Simulation summary

Calculations on the recoil ejection of SiCl from the surface of Si<sub>0.5</sub>Ge<sub>0.5</sub>(100)(2×1) with one H at each end of every dimer, after taking up 0.8 × 10¹⁴ HCl/cm² (kick along the outward normal to the group SiCl as a whole, which has 1 Si-Si and 2 Si-Ge bonds to the surface and whose Si lies 1.93 Å below the highest atom, 1.22 nm² cell at 0 K, one trajectory after a recoil of 8.763 eV) with r2SCAN molecular dynamics yield a ΔPE at 10.02 fs of 0.90 eV, a ΔPE at 20.92 fs of 2.57 eV, a ΔPE at 35.04 fs of 4.36 eV, a ΔPE at 50.44 fs of 5.36 eV, a ΔPE at 70.24 fs of 6.02 eV and a ΔPE at 92.24 fs of 5.94 eV.
Calculations on one impact of a neutral 25 eV Ar atom on clean Si(100)-p(2×2) with buckled dimers (incident at 30° from the normal, on a line that passes 0.69 Å from Si at the top and 1.27 Å from Si 1.4 Å below the top, slab at 0 K, depths below the host's highest atom, negative above it) with r2SCAN molecular dynamics (remark: one trajectory, not a mean) yield a ΔPE at 470.5 fs of 9.52 eV.